DFT results

According to DD-r2SCANH, rorisite (CaFCl) (+2.4% biaxial strain in (001), no Poisson relaxation) has a computed energy band gap of 9.36 eV.

According to HSE06, Cd2SnGeP4 (space group C2) has a computed energy band gap of 1.53 eV.

According to LDA, Nb3WPt4Si4 (space group Pm) has a computed energy band gap of 0.00 eV.

According to rVV10, ZrPtS4 (space group P2/m) ([001] axis strained uniaxially by -0.5%) has a computed energy band gap of 0.61 eV.

According to PBE0-1/3, C22H14N2O2S (space group C2/c) (+1.6% biaxial strain in (100), no Poisson relaxation) has a computed energy band gap of 3.84 eV.

According to PBEsol+SOC, HfWSiGe (space group P21/m) (fixed HfTiSiGe cell) has a computed energy band gap of 0.00 eV.

At the SG4 level, Au4AgSn (space group Cmmm) shows a computed energy band gap of 0.00 eV.

At the HSE06 level, Ca4Mg4Si3Ge (space group I4mm) (+1.5% biaxial strain in (001), no Poisson relaxation) shows a computed energy band gap of 0.50 eV.

At the PBEsol level, Mg3Y3Au2Cu (space group P-62m) (-2.4% (11-20) biaxial strain) shows a computed energy band gap of 0.00 eV.

According to HSE06, In4P3As (space group R3m) has a computed energy band gap of 1.00 eV.

At the r²SCAN level, La2Mo2C3 (space group C2/m) (+3% biaxial strain in (100), no Poisson relaxation) shows a computed energy band gap of 0.00 eV.

At the CAM-B3LYP level, CdHg2ZnTe4 (space group I-4) (-0.8% (001) biaxial strain) shows a computed energy band gap of 2.95 eV.

According to r²SCAN, Zr4FeNiBi2 (space group Pm) has a computed energy band gap of 0.00 eV.

According to HSEsol, NaHoO2 (space group R-3m) has a computed energy band gap of 5.18 eV.

According to SG4, Cu6SnMoS8 (space group F-43m) (+5.4% shear strain between [110] and [001]) has a computed energy band gap of 0.54 eV.

At the evGW0@r2SCAN level, C8H9NS (space group P-1) shows a computed energy band gap of 4.73 eV.

At the LDA level, Li2CdSiS2Se2 (space group Pc) shows a computed energy band gap of 1.89 eV.

According to r²SCAN, Pb3Ge2O7 (space group R-3c) (fixed Pb3Si2O7 cell) has a computed energy band gap of 2.18 eV.

At the LDA level, CdAsI (space group P21/m) (+1.5% (001) biaxial strain) shows a computed energy band gap of 0.00 eV.

At the rev-vdW-DF2 level, Hf6PtAl2 (space group P-62m) ([1-100] axis strained uniaxially by -0.8%) shows a computed energy band gap of 0.00 eV.

At the HSE06 level, Ca2Pt2In (space group C2/c) (+1.5% biaxial strain in the (100) plane, other dimensions held) shows a computed energy band gap of 0.00 eV.

At the PBEsol level, Bi2InO4F (space group C2/m) (-1.6% (001) biaxial strain) shows a computed energy band gap of 2.24 eV.

At the r2SCAN0 level, C22H14N2 (space group P21/c) (at 1 GPa) shows a computed energy band gap of 3.60 eV.

According to r²SCAN, YCoIn5 (space group P4/mmm) ([001] axis strained uniaxially by +1.6%) has a computed energy band gap of 0.00 eV.

At the vdW-DF3-opt1 level, P (space group P42/mnm) shows a computed energy band gap of 0.00 eV. As measured, P (black phosphorus) has a band gap of 0.3 eV (multilayer).

According to r²SCAN, Ag2HgBr2I2 (space group P1) has a computed energy band gap of 1.58 eV.

At the HSEsol+SOC level, Cd4Sb2Se (space group I4/mmm) shows a computed energy band gap of 0.00 eV.

According to PBEsol, Na2Sb2TeSe3 (space group P1) has a computed energy band gap of 0.49 eV.

At the PBEsol+DMFT level, VW4Ge3 (space group I4/mcm) shows a computed energy band gap of 0.00 eV.

At the HSE06 level, moganite (SiO2) (space group C2/c) (-3% uniaxial strain along [100]) shows a computed energy band gap of 7.88 eV. In experiments on unstrained SiO2 (phase not stated), the band gap is 9.0 eV (300 K).

At the PBEsol+SOC level, Co2Pt (space group P-3m1) shows a computed energy band gap of 0.00 eV.

According to r²SCAN, orthorhombic Cu3Ge (+2% (001) biaxial strain) has a computed energy band gap of 0.00 eV.